Calculated properties

Compound & Space group & System & Theory & Remark & Nearest-neighbour Rh–N distance, charge state +6 [angstrom] & Rh dopant offset from the lattice site at q = +6 [angstrom] & Nearest-neighbour Rh–N distance, charge state +5 [angstrom] & Rh dopant offset from the lattice site at q = +5 [angstrom] & Nearest-neighbour Rh–N distance, charge state +4 [angstrom] & Rh dopant offset from the lattice site at q = +4 [angstrom] \\
\hline
Ta3N5 & Cmcm & Rh on Ta's site, on the 8f site with 6 N neighbours at a mean 2.09 Å & DFT (r2SCAN) & this charge state isn't settled & 1.78 & 0.30 & 1.82 & 0.24 & 1.90 & 0.20 \\